Simulation summary

Task: estimate the r2SCAN with half a core hole result for an O atom (neighbours Ga at 1.86 Å (which has 4 O), In at 2.03 Å (4 O), Zn at 2.07 Å (4 O); 2.88 Å from the defect) at an O vacancy (charge +2; the missing O was bonded to 4 In; nearest metals In at 2.2 Å, In at 2.5 Å, In at 2.6 Å, In at 2.7 Å and In at 3.1 Å) in amorphous mixed oxide of indium, gallium and zinc in the atomic proportions 3:1:1 (1 eV broadening, energy scale calibrated to ZnO's measured peak) (remark: not checked against measurements; a learned potential made the glass).
Answer: O K-edge XAS peak cross-section (1st of 3 peaks) 1.34 Mb, σ_peak (O K-edge, 2nd of 3 peaks) 0.71 Mb and O K-edge absorption cross section at the 3rd of 3 peaks 0.62 Mb

Task: estimate the collision-limit rate theory on ωB97M-V//ωB97X-D3(BJ) result for the gas-phase protolysis TiHI3 + H2 → TiH2I2 + HI (remark: this method missed its lab check on rates; no saddle was found, and the real rate may be far lower; the pair may lose H2 instead).
Answer: log10 rate constant (upper bound, cm3 molecule-1 s-1, 100 °C, high-P limit) -30.6, log10 rate constant (upper bound, cm3 molecule-1 s-1, 200 °C, high-P limit) -25.6, log10 rate constant (upper bound, cm3 molecule-1 s-1, 300 °C, high-P limit) -22.4 and log10 rate constant (upper bound, cm3 molecule-1 s-1, 400 °C, high-P limit) -20.1